Calculated properties

LDA predicts that ⅔ H + ⅓ I on Si(111) at −2.3% strain has a grafting energy E_graft of -0.285 eV per site, an ionisation potential of 4.84 eV and an electron affinity χ of 4.62 eV.
LDA gives CN on the C face of 3C-SiC(111) a grafting energy E_graft of 0.692 eV per site, an ionisation potential of 11.5 eV and an electron affinity χ of 10.2 eV.